{"formula": "TiCo", "sg": "Pnma", "case": "(100) surface, 13.0 Å film", "xc": "r2SCAN+rVV10", "surface energy γ [J/m^2]": 2.75}
{"formula": "(100)-oriented Ru3CoAl4 surface", "sg": "No. 139", "case": "thickness t = 6.2 Å", "xc": "vdW-DF-cx", "remark": "doubtful: it includes the strain energy of another functional's geometry", "surface energy γ [J/m^2]": 2.79}